C49 hafnium digermanide, (100) face, film 5.7 angstroms in thickness by DFT-r2SCAN -> computed band gap 0.0 eV; vs lab value: bulk HfGe2 (Cmcm): band gap = 0 eV (a metal, no gap)
AgCuIn2Te4 (space group I-42m) by DFT-r2SCAN -> computed band gap 0.2 eV